Calculated properties

Within DFT (LDA), L12 GaNi3 is found to have a N(E) within ~0.2 eV of EF of 0.923 states/eV per atom, an average electron speed at the Fermi level of 2.399 10⁵ m/s, a degree of spin polarisation around EF of -40.56 % and a highest spin moment of any atom of 0.253 μB.

Within TPSS, CuNi2 (I4/mmm) (+2% biaxial strain in the (001) plane) is found to have a N(E) within ~0.2 eV of EF of 1.302 states/eV per atom, an average electron speed at the Fermi level of 2.404 10⁵ m/s, a degree of spin polarisation around EF of -70.26 % and a highest spin moment of any atom of 0.482 μB.

Ba2MoO6Ti (I4/mmm) (on the lattice of Sr2TiMoO6) was studied in DFT (r2SCAN), where its N(E) within ~0.2 eV of EF equals 0.320 states/eV per atom.

Within DFT (LDA), FeLa2MnO6 (Fm-3m) is found to have a N(E) within ~0.2 eV of EF of 0.247 states/eV per atom, a degree of spin polarisation around EF of -99.13 % and a highest spin moment of any atom of 3.510 μB.

InGaAs2N4 (P3m1) was studied in DFT-PBE, where its N(E) within ~0.2 eV of EF equals 0.128 states/eV per atom, its Hill shear modulus equals 26.95 GPa, its isotropic Young's modulus in the Voigt–Reuss–Hill (VRH) scheme equals 74.69 GPa, its single-crystal elastic constant C11 equals 149.3 GPa, its single-crystal elastic constant C12 equals 131.1 GPa and its single-crystal elastic constant C13 equals 63.04 GPa.

PtNi5 (Cmmm) (+2% uniaxial strain along [001], other dimensions held) was studied in BLYP, where its N(E) within ~0.2 eV of EF equals 1.646 states/eV per atom, its degree of spin polarisation around EF equals -77.65 % and its highest spin moment of any atom equals 0.685 μB.

Within DFT-PBE, CrMnP8 (C2) is found to have a N(E) within ~0.2 eV of EF of 0.280 states/eV per atom, a degree of spin polarisation around EF of 54.18 % and a highest spin moment of any atom of 0.986 μB.

Within DFT (r2SCAN), PbS3Ti (Pm-3m) (at 3 GPa) is found to have a N(E) within ~0.2 eV of EF of 0.215 states/eV per atom.

rock-salt titanium(III) nitride (Fm-3m) was studied in revTPSS, where its N(E) within ~0.2 eV of EF equals 0.410 states/eV per atom and its average electron speed at the Fermi level equals 7.262 10⁵ m/s.

GaN (gallium mononitride) (Fm-3m) (on the lattice of ScN) was studied in PW91 (remark: doubtful), where its N(E) within ~0.2 eV of EF equals 0.122 states/eV per atom.

Li2NbSe2 (P-4m2) (on the lattice of Li2CrSe2) was studied in WC, where its N(E) within ~0.2 eV of EF equals 1.049 states/eV per atom.

Within DFT-PBEsol, CoFeNiPt (Pmmm) is found to have a N(E) within ~0.2 eV of EF of 0.714 states/eV per atom, an average electron speed at the Fermi level of 3.572 10⁵ m/s, a degree of spin polarisation around EF of -44.24 % and a highest spin moment of any atom of 2.836 μB.